When Zn5MgSe6 (space group P3m1) ((10-10) biaxial strain, ε_∥ = +1.6%, ε_⊥ = 0) is calculated with HSE06@PBE, the computed band-gap energy is 2.43 eV.